Computed values

compound	method	remark	E_a from the adsorbed reactant [eV]
CCHCHCCHCC* → CHCCHCC* + CHC* on Mo(110)	r²SCAN+rVV10//rev-vdW-DF2	the same calculation in rev-vdW-DF2 missed its lab check	0.96